formula	space group	case	method	remark	result
FeNiZn<sub>2</sub> (1 1 0)	P4/mmm, No. 123	3.7 Å thick	LDA	doubtful: it includes the strain energy of another functional's geometry	surface energy σ 2.49 J/m²
ScTi<sub>3</sub>In<sub>3</sub> (10-10)	P6<sub>3</sub>/m, No. 176	14.2 Å thick	HSE06	doubtful: it includes the strain energy of another functional's geometry	surface energy σ 1.82 J/m²
C11b Cr<sub>2</sub>Al	-	Y on the Cr site (Y<sub>Cr</sub>), 1/18 substitution	TASK	-	density of states within about 0.4 eV of the Fermi energy 0.710 states/eV per atom
LaZrNbN<sub>3</sub>	P2<sub>1</sub>/m, No. 11	-	PBEsol	-	θ<sub>D</sub> from elastic constants 558.6 K
Au<sub>5</sub>Cu<sub>4</sub>Ge (1 0 1)	P4/mmm, No. 123	6.1 Å thick	PBEsol	-	surface energy σ 1.22 J/m²
Y<sub>4</sub>Ru<sub>3</sub>Ni	-	(100)-oriented film, slab thickness ca. 7 Å, Miller indices {110} in the underlying cubic lattice, Pd substitution at the outermost Ni positions	HSE06	-	theoretical electronic band gap 0.00 eV
Nb2CrMo3	R-3m	-	PET-OMat-S (machine-learned potential)	-	Hill shear modulus 42.59 GPa; Young's modulus E in the Hill approximation 119.6 GPa; highest Γ-point phonon frequency of the simulation cell 342.6 cm⁻¹; mixing energy relative to NbCr<sub>2</sub> and NbMo<sub>2</sub> in the Fd-3m structure 3.259 meV/atom; VRH Poisson's ratio 0.404; longitudinal wave velocity of the polycrystalline aggregate 5.480 km s⁻¹
RbAlS<sub>2</sub> (1 1 0)	Ama2, No. 40	7.8 Å thick	PBEsol	-	theoretical electronic band gap 2.55 eV
La2GeS5	Pbam	neutral Ge vacancy, 32-atom cell, from the pure elements	r2SCAN+rVV10	-	E<sub>f</sub> 2.87 eV
Cd<sub>2</sub>HgZn<sub>3</sub>Se<sub>6</sub>	P3m1, No. 156	neutral interstitial H atom (H<sub>i</sub>), 36 atoms/cell	r2SCAN+rVV10	doubtful: the moment doesn't fit the electron count, so bands are partly filled on this k-mesh	net spin magnetisation per cell 0.778 Bohr magnetons; maximum local spin moment 0.124 Bohr magnetons
TiPtO<sub>4</sub>	I4<sub>1</sub>md, No. 109	-	HSE06	doubtful: it includes the strain energy of another functional's geometry	heat of formation -1.84 eV/atom
BiIn<sub>2</sub>SbTe<sub>6</sub>	Cm, No. 8	Se on the Te site (Se<sub>Te</sub>) (site 6 of 6), 1/18 substitution	rVV10	-	theoretical energy gap between occupied and unoccupied states 0.022 eV
Sc<sub>5</sub>Ge<sub>2</sub>Te<sub>2</sub>	Cmce, No. 64	Sn on the Ge site (Sn<sub>Ge</sub>), 1/8 substitution	PBEsol	-	ΔE<sub>sub</sub> 0.63 eV
MoRuNi	-	(010)-oriented film, film thickness ~8 Å, plane indexed on the ordered lattice, Cu replacing the outermost Ni atoms	r2SCAN	-	theoretical electronic band gap 0.00 eV
K<sub>2</sub>NaCrF<sub>6</sub> (1 1 0)	Fm-3m, No. 225	8.8 Å thick	LDA	-	conduction band minimum below the vacuum level 3.16 eV
Si4GeCSn2	Pm	-	r2SCAN	doubtful: the cell and its end members may not have kept one structure	mixing energy relative to Si<sub>2</sub>GeSn and Si<sub>2</sub>CSn in the P2/m structure 65.55 meV/atom
YFe<sub>4</sub>Sn<sub>6</sub> (0 0 1)	I-42m, No. 121	4.7 Å thick	HSE06	-	density of states within about 0.2 eV of the Fermi energy 0.304 states/eV per atom; degree of spin polarisation around E<sub>F</sub> 71.15 %; maximum local spin moment 3.148 Bohr magnetons
NbNi	P4/mmm	(110) surface, 3.8 Å film	HISS+SOC	-	work function φ 3.84 eV
ZrInSeS (11-20)	R3m, No. 160	5.4 Å thick	LDA	doubtful: it includes the strain energy of another functional's geometry	surface energy σ 0.76 J/m²
IrRuRh3Pt2 intermetallic	No. 8	-	PET-OMAD-S (machine-learned potential)	-	Hill shear modulus 173.5 GPa; Young's modulus E in the Hill approximation 438.5 GPa; highest Γ-point phonon frequency of the simulation cell 220.3 cm⁻¹; mixing energy relative to Ru<sub>2</sub>Rh<sub>3</sub>Pt<sub>2</sub> and Ir<sub>2</sub>Rh<sub>3</sub>Pt<sub>2</sub> in the C2/m structure -4.844 meV/atom; VRH Poisson's ratio 0.264; longitudinal wave velocity of the polycrystalline aggregate 5.660 km s⁻¹
Ti3Te2	I4/mmm	neutral Te vacancy, 45-atom cell, Ti-rich	r2SCAN+D3(BJ)	-	E<sub>f</sub> 1.26 eV
Ni<sub>2</sub>In<sub>3</sub> (11-20)	P-3m1, No. 164	8.7 Å thick	HISS	doubtful: it includes the strain energy of another functional's geometry	surface energy σ 1.18 J/m²
Na<sub>6</sub>Np<sub>2</sub>O<sub>7</sub>N	Cmmm, No. 65	close dopant pair	HISS	-	theoretical energy gap between occupied and unoccupied states 0.599 eV; net spin magnetisation per cell 6 Bohr magnetons; maximum local spin moment 1.750 Bohr magnetons
InAl<sub>3</sub>As<sub>2</sub>Sb<sub>2</sub> (11-20)	R3m, No. 160	6.4 Å thick	r2SCAN	-	VBM depth below vacuum 5.26 eV
Ga<sub>3</sub>Al<sub>3</sub>B<sub>2</sub>P<sub>8</sub>	R3m, No. 160	Se on the P site (Se<sub>P</sub>) (site 1 of 8), 1/24 substitution	PBEsol	-	ΔE<sub>sub</sub> 0.39 eV
Ba<sub>2</sub>SrReO<sub>6</sub>	R-3, No. 148	neutral vacancy on the Ba sublattice (V<sub>Ba</sub>), 30 atoms/cell	HSE06	doubtful: the moment doesn't fit the electron count, so bands are partly filled on this k-mesh	theoretical largest energy gap near the Fermi level 2.912 eV; theoretical energy gap between occupied and unoccupied states 0.000 eV; net spin magnetisation per cell 0.500 Bohr magnetons; maximum local spin moment 0.176 Bohr magnetons
Ba2SnTiO6	Fm-3m	neutral Sn-on-Ti antisite, 40-atom cell, from the pure elements	PBEsol	-	E<sub>f</sub> 4.82 eV
Al<sub>3</sub>PAs<sub>2</sub>	P6<sub>3</sub>mc, No. 186	Se on the As site (Se<sub>As</sub>) (site 1 of 2), 1/16 substitution	PET-OMat-S (machine-learned potential)	-	ΔE<sub>sub</sub> -0.12 eV
Cs<sub>2</sub>Pd<sub>2</sub>CoS<sub>4</sub>	Fmmm, No. 69	neutral vacancy on the Cs sublattice (V<sub>Cs</sub>), 36 atoms/cell	r2SCAN	-	average outward breathing displacement of the defect's nearest neighbours -0.037 Å; largest displacement of a host atom 0.340 Å
Sc2HfN3	P-3m1	-	BLYP	-	density of states within about 0.4 eV of the Fermi energy 0.184 states/eV per atom
Sc<sub>10</sub>Sb<sub>3</sub>Te<sub>3</sub>	P-62m, No. 189	In on the Sc site (In<sub>Sc</sub>) (next to 3 Sb, 2 Sc and 3 Te), 1/20 substitution	r2SCAN+SOC	-	density of states within about 0.4 eV of the Fermi energy 0.746 states/eV per atom
RbBeCl<sub>3</sub>	C2/m, No. 12	Br on the Cl site (Br<sub>Cl</sub>) (4-fold site), 1/18 substitution	HSE12	-	theoretical largest energy gap near the Fermi level 6.958 eV; theoretical energy gap between occupied and unoccupied states 6.958 eV